r2SCAN meta-GGA run on LaAg (#63) finished: electrons per atom (filled shells, La 5d) = 2.2, band centre from the Fermi level (filled shells, La 5d) = -1.54 eV, electrons per atom (filled shells, La 4f) = 0.1, band centre from the Fermi level (filled shells, La 4f) = -1.57 eV, electrons per atom (filled shells, Ag 4d) = 9.7, band centre from the Fermi level (filled shells, Ag 4d) = -5.25 eV
r2SCAN meta-GGA run on EuFe2B6 (Immm) finished: resistivity times mean free path along worst axis = 36.9 ×10⁻¹⁶ Ω m²
r²SCAN+rVV10 run on Cs3Sc2NpSe6 (C2/m) finished: electrons per atom (filled shells, Cs 5p) = 6.0, band centre from the valence band top (filled shells, Cs 5p) = -9.57 eV, electrons per atom (filled shells, Sc 3d) = 1.6, electrons per atom (filled shells, Np 6d) = 1.9, electrons per atom (filled shells, Np 5f) = 4.2, band centre from the valence band top (filled shells, Np 5f) = -0.35 eV
r²SCAN+rVV10 run on Ni5GaTe2 (#139) finished: interband ε2 (3 eV) = 6.2, interband ε2 (5 eV) = 5.8
r2SCAN meta-GGA run on RhGe13Si17P (Pm) finished: elastic constant (C44) = 41.2 GPa, elastic constant (C55) = 70.7 GPa, elastic constant (C66) = 68.4 GPa, elastic constant (C15) = -0.3 GPa, elastic constant (C25) = 0.0 GPa, elastic constant (C35) = 0.0 GPa
r²SCAN+rVV10 run on K2BaInAs2 (#26) finished: nearest neighbours (In–As) = 2.69 Å, nearest neighbours (K–As) = 3.32 Å, nearest neighbours (Ba–As) = 3.34 Å
r²SCAN shifted to the HSE06 gap run on RhPuF6 (#148) finished: refractive index at 589 nm (across c) = 1.93, refractive index at 589 nm (along c) = 2.04
r²SCAN+rVV10 run on TlBiBr4 (#15) finished: mean electron mass = 0.59 electron masses
r2SCAN meta-GGA run on Gd3CuO6 (P-1) finished: net moment = 0.00 μB per atom
r²SCAN+U run on NaNi2(SeO4)2(OH)·H2O (Cm) finished: field gradient Vzz (Na) = -0.94 ×10²¹ V/m², field gradient's asymmetry (Na) = 0.73, quadrupole coupling size (Na) = 2.35 MHz, highest NQR line (Na) = 1.28 MHz, field gradient Vzz (Ni) = -5.72 ×10²¹ V/m², field gradient's asymmetry (Ni) = 0.69
r2SCAN meta-GGA run on TiVGeN (#164) finished: reflectance (450 nm) = 50 %, reflectance (550 nm) = 55 %, reflectance (633 nm) = 56 %, reflectance (650 nm) = 55 %
r²SCAN+U run on ordered Sr0.75Ca0.25VO3 (#8) finished: hole mass (along b) = 2.5 m_e, hole mass (at 19° from c) = 4.5 m_e, hole mass (at 19° from the normal to the bc plane) = 44 m_e
r²SCAN+rVV10 run on La2GeTe (#59) finished: mean Bader charge (La) = 1.57 e, mean Bader charge (Ge) = -1.83 e, mean Bader charge (Te) = -1.30 e
r2SCAN meta-GGA run on ordered ScSb0.2As0.8 (#87) finished: unscreened plasma energy of free electrons = 2.62 eV, lowest plasmon = 16.90 eV, sunlight absorbed by an opaque piece = 57 %, daylight through a 10 nm film = 30 %, width of hyperbolic range = 0.00 eV, mean interband ε2 from 800 to 2500 nm = 9.1
r²SCAN+rVV10 run on HgBi2 (C2/c) finished: mean Bader charge (Hg) = -0.10 e, mean Bader charge (Bi) = 0.05 e
r2SCAN meta-GGA run on Pt3Al (#127) (remark: metallic, and in good metals electrons carry most of the heat) finished: bulk over shear modulus = 2.90, longitudinal sound speed = 4.53 km/s, transverse sound speed = 2.20 km/s, mean sound speed = 2.47 km/s, Debye temperature = 300 K, minimum lattice thermal conductivity = 0.83 W/(m K)